Calculated properties

According to ωB97X-D3(BJ), the gas-phase oxidative addition Rh(acac) + Cl2 → Rh(acac)Cl2 (acac: acetylacetonate) has a Cl-Cl distance (reacting bond in the second reactant) of 1.98 Å, a Cl-Cl Mayer bond order (reacting bond in the second reactant) of 1.10 and a Hirshfeld charge on the Cl at the reaction site in the second reactant of 0 e.